DFT results

[HSE] MgSnAs2 (Pna21), on the lattice of MgGeAs2: calculated band gap = 1.79 eV
[GGA-PBEsol] Ta3NbW4 (Cmmm): θD from the mean sound velocity = 272.6 K
[GGA-PBEsol] ordered PbGe0.5Sn0.5 (No. 166): C33 = 64.20 GPa, C44 = 13.93 GPa, Poisson's ratio (Hill) = 0.317, polycrystalline longitudinal sound velocity = 2.827 km/s, polycrystalline shear wave velocity = 1.464 km/s, θD from the mean sound velocity = 149.3 K
[r²SCAN] scandium indium nitride Sc2InN3 (No. 47): θD from the mean sound velocity = 702.3 K
[r²SCAN] RbClF (No. 139): low-frequency dielectric constant = 7.7
[GGA-PBEsol] magnesium cadmium sulfide MgCd2S3 (No. 164), -1% biaxial strain in the (0001) plane: strain energy per atom = 1.944 meV per atom, mean in-plane normal stress in the tension-positive convention = -1.472 GPa
[HSE] hafnium cobalt nickel silicide HfCoNiSi3 (No. 160), at 8 GPa: electronic DOS in a window of about ±0.2 eV centered on the Fermi energy = 0.255 states/eV per atom
[r²SCAN+D3(BJ)] calcium chloride CaCl2 (No. 166) (remark: doubtful: two programs disagree under rev-vdW-DF2): lattice thermal conductivity perpendicular to the c axis at room temperature = 4.229 W m-1 K-1, lattice thermal conductivity parallel to c (300 K) = 1.329 W m-1 K-1 [experiment: CaCl2 (Pnnm): thermal conductivity = 0.04 W/(cm K)]
[LDA] beryllium zinc telluride BeZnTe2 (No. 31) (remark: doubtful: it includes the strain energy of another functional's geometry): E − E(P-4m2) = -4.58 meV per atom
[PET-MAD-S 1.6 (machine-learned potential)] ordered MoSb0.5P0.5 (No. 31) (remark: without LO-TO splitting): highest optical phonon frequency at Γ = 377 cm^-1
[GGA-PBEsol] titanium vanadium carbide Ti2VC (No. 194): electronic DOS in a window of about ±0.2 eV centered on the Fermi energy = 1.086 states/eV per atom
[r²SCAN] intermetallic SrScAu2Ga2 (No. 164): electronic DOS in a window of about ±0.2 eV centered on the Fermi energy = 0.431 states/eV per atom
[LDA] strontium palladium lithium nitride Sr2PdLiN (No. 123): E_f = -0.60 eV per atom
[r²SCAN+D3(BJ)] InGa3AsSb3 (No. 6): E_f = -0.22 eV per atom
[r²SCAN] barium nickel fluoride BaNiF6 (No. 148): C33 = 86.49 GPa, C44 = 13.19 GPa, Poisson's ratio (Hill) = 0.302, polycrystalline longitudinal sound velocity = 3.939 km/s, polycrystalline shear wave velocity = 2.096 km/s, θD from the mean sound velocity = 291.5 K
[B1WC] beta-MoSi2 (No. 180), -1.2% biaxial strain in the (10-10) plane: calculated Eg^dir = 1.218 eV
[rVV10] Ti2SSeTe2 (P3m1), on the lattice of Hf2SSeTe2: electronic DOS in a window of about ±0.4 eV centered on the Fermi energy = 0.738 states/eV per atom
[GGA-PBEsol] In4SbPBi2 (No. 82), +2% biaxial strain in the (001) plane: strain energy per atom = 4.413 meV per atom, mean in-plane normal stress in the tension-positive convention = 1.034 GPa
[GGA-PBEsol] intermetallic Ti4WIr3 (No. 139): B0 = 240 GPa
[LDA] magnesium lanthanum germanide MgLaGe2 (No. 123), on the lattice of MgLaSn2: calculated band gap = 0.00 eV
[HSE] Hg2SiGePAs3 (No. 1): cell volume per atom = 23.8 A^3/atom
[GGA-PBEsol] Cu2CdSiSe4 (Pmn21): lowest ω_opt(Γ) (< 0 if imaginary) = 38.40 cm^-1
[DD-r²SCANH] Li6SbO5I (No. 216): calculated Eg^dir = 5.344 eV
[B3PW91] beryllium zinc oxide Be3ZnO4 (No. 121): calculated band gap = 6.60 eV
[r²SCAN+SOC] Al2In2PAsSb2 (No. 8), -1% uniaxial strain along [100]: strain energy per atom = 0.864 meV per atom, uniaxial stress σ (positive in tension) = -0.988 GPa
[r²SCAN+D3(BJ)] ZrSnS2Se2 (No. 6), at 6 GPa: lowest ω_opt(Γ) (< 0 if imaginary) = 60.48 cm^-1
[SG4] barium iridium oxide Ba2IrO4 (No. 139), -0.5% biaxial strain in the (110) plane: electronic DOS in a window of about ±0.2 eV centered on the Fermi energy = 0.520 states/eV per atom, strain energy per atom = 0.598 meV per atom, mean in-plane normal stress in the tension-positive convention = -1.081 GPa
[r²SCAN] Sb2O5 (No. 43), -1% biaxial strain in the (001) plane (remark: doubtful: two programs disagree under PBEsol): out-of-plane strain ε⊥ for the (001) orientation = 1.503 %
[SevenNet-l3i5 (machine-learned potential)] scandium indium sulfide ScIn3S6 (No. 146): E_f = -0.85 eV per atom
[HSE] lutetium tantalum oxide LuTaO4 (No. 36), on the lattice of LaTaO4: calculated band gap = 5.03 eV
[r²SCAN+D4] rubidium beryllium fluoride RbBe2F5 (No. 5), +4.5% shear strain between [010] and [100]: strain energy per atom = 1.836 meV per atom, τ = 0.949 GPa
[mBEEF] manganese lead oxide MnPbO3 (No. 148): net magnetization = 0.00 μB per atom